Computed values

Formula	Symmetry	System	Functional	Remark	Result	lab value
YIrZn4	No. 216	-	DFT-r2SCAN	-	m_e* 1.50 mₑ	-
YPt2Al3	No. 191	-	DFT-r2SCAN	-	shear modulus of elasticity 71.2 GPa; elastic modulus 183 GPa; Poisson ratio 0.29; D_calc 8.81 g/cm³; hydrostatic bulk modulus 142 GPa; universal anisotropy index A^U 0.05	YPt2Al3 (YPt2Al3 type, Cmmm): density = 8.93 g/cm³ (single crystal, X-ray density, single-crystal XRD)
Mg8PtBi2	No. 12	-	DFT-r2SCAN	-	nearest-neighbour bond length d(Mg–Pt) 2.65 Å; nearest-neighbour bond length d(Mg–Bi) 2.98 Å	-
Ba3ZrRu2O9	No. 194	-	DFT-r2SCAN	-	net spin moment 0.13 μB per atom	-
KNiPaS3	Cmcm	-	r2SCAN + spin-orbit coupling	-	magnitude of the valence-band spin splitting 0.00 meV; spin-splitting parameter α of the valence band 0.00 eV Å; CB spin splitting 0.00 meV; CB spin-splitting coefficient α 0.00 eV Å	-
Ca2Au3Ga	No. 25	-	DFT-r2SCAN	-	dip position in the reflection spectrum 560 nm; reflectance at the dip 47 %	-
Ca4Pd5P5	Cmcm	-	DFT-r2SCAN	-	volume 18.6 Å3/atom	-
La3Pd9PtB2	No. 164	-	DFT-r2SCAN	-	nearest-neighbour bond length d(Pd–B) 2.07 Å; nearest-neighbour bond length d(Pd–Pt) 2.71 Å; nearest-neighbour bond length d(La–Pd) 2.87 Å	-
TbAgTe2	No. 113	-	DFT-HSE06	4f levels left out	calculated min. direct gap 1.47 eV; calculated energy gap including spin-orbit interaction 1.35 eV; calculated smallest same-k valence-to-conduction gap with SOC 1.39 eV	-
HgZnS2	Pmn21	-	r2SCAN shifted to the HSE06 gap	-	real part of the refractive index for E ∥ a at 589 nm 2.70; b-axis refractive index at 589 nm 2.85; refractive index for 589 nm light polarised parallel to the c-axis 2.79	-
NiCuAu4	No. 12	-	DFT-r2SCAN	-	zz component of the Ni electric-field-gradient tensor in its principal axis system -4.95 ×10²¹ V/m²; Ni quadrupolar asymmetry parameter η_Q 0.10; abs(C_Q) for Ni 19.4 MHz; highest zero-field quadrupole resonance frequency of the Ni nuclei 9.71 MHz; zz component of the Cu electric-field-gradient tensor in its principal axis system -2.00 ×10²¹ V/m²; Cu quadrupolar asymmetry parameter η_Q 0.43	-
Rb2GeCl2F4	No. 12	-	DFT-r2SCAN	-	nearest-neighbour bond length d(Ge–F) 1.80 Å; nearest-neighbour bond length d(Ge–Cl) 2.32 Å; nearest-neighbour bond length d(Rb–F) 2.92 Å	-
SrAl2Cl8	No. 142	-	r2SCAN+rVV10	-	conduction-band density-of-states effective mass 0.45 mₑ; effective density of states at the conduction band edge at 300 K 7.7e+18 cm^-3; energy difference between the first and second conduction bands 0.58 eV; effective mass (holes) 18 mₑ; valence-band density-of-states effective mass 16 mₑ; valence band effective density of states N_v at 300 K 1.5e+21 cm^-3	-
Li2HgSnSe4	No. 121	-	r2SCAN+rVV10 shifted to the HSE06 gap	-	calculated absorption threshold measured from the band-gap energy 0.04 eV; energy at which direct absorption first reaches 10 per micrometre 2.77 eV; absorption coefficient at 589 nm from direct transitions 3.9 per μm; ideal solar conversion efficiency of a 0.5 micron thick PV cell without phonon-assisted absorption 25.5 %	-
FeBe12	No. 139	-	DFT-r2SCAN	-	largest local spin moment inside an integration sphere 2.20 Bohr magnetons	-
Y3ScTe6	No. 148	-	r2SCAN+rVV10	-	Y 4d orbital occupancy per atom 1.8; Sc 3d orbital occupancy per atom 1.7; Te 5s orbital occupancy per atom 1.7; VBM-referenced center of mass of the occupied Te 5s partial DOS -10.43 eV; Te 5p orbital occupancy per atom 4.7; VBM-referenced center of mass of the occupied Te 5p partial DOS -1.99 eV	-
La5Co2Cu	I4/mcm	-	DFT-r2SCAN	-	net spin moment 0.00 μB per atom	-
Li4SeS	I41/amd	-	DFT-r2SCAN	-	m_e* 0.39 mₑ	-
Na3BP2O8	No. 15	-	r2SCAN shifted to the HSE06 gap	-	refractive index at 589 nm normal to the bc plane 1.53; b-axis refractive index at 589 nm 1.53; refractive index for 589 nm light polarised parallel to the c-axis 1.54	-
ScTa2C2	No. 15	-	DFT-r2SCAN	-	ΔH_f -0.67 eV per atom	-
Y2Ni3Al9	C2/c	-	DFT-r2SCAN	-	nearest-neighbour bond length d(Ni–Al) 2.47 Å; nearest-neighbour bond length d(Y–Al) 2.94 Å	-
Rb2CePmSe4	No. 10	-	r2SCAN+rVV10	-	mean Bader charge on rubidium atoms 0.79 e; mean Bader charge on cerium atoms 1.82 e; mean Bader charge on promethium atoms 1.89 e; mean Bader charge on selenium atoms -1.32 e	-
Y4Au3Zn	Pmm2	-	DFT-r2SCAN	-	zz component of the Zn electric-field-gradient tensor in its principal axis system 4.70 ×10²¹ V/m²; Zn quadrupolar asymmetry parameter η_Q 0.12; abs(C_Q) for Zn 13.9 MHz; highest zero-field quadrupole resonance frequency of the Zn nuclei 4.15 MHz	-
Nb8Ir	No. 139	recoil-free γ-ray resonance absorption by iridium-193	DFT-r2SCAN	-	Ir Mössbauer isomer shift with respect to iridium metal 1.42 mm/s	-